| Crystal | Symmetry | Case | Theory | Result |
|---|---|---|---|---|
| WTaTe₄ | P3̄m1 | - | rVV10 | mean atomic volume 27.4 A^3/atom |
| ordered Ga₀.₂In₀.₈P | Imm2 | under 0.5 GPa | revTPSS | mean atomic volume 24.5 A^3/atom |
| NbMoO4 | C2/m | +2.4% biaxial strain in the (010) plane, other dimensions held | DFT (LDA) | density of states N(E) averaged over approximately EF ± 0.4 eV 0.290 states/eV per atom |
| ordered NbAs₀.₅P₀.₅ | P1 | - | DFT (PBEsol) | enthalpy of formation -0.92 eV per atom |